Computed values

With BEEF-vdW, we obtain for Mg₈Pt₄Pd₂LiZn (P2/m, monoclinic) a volume of 16.6 A^3/atom.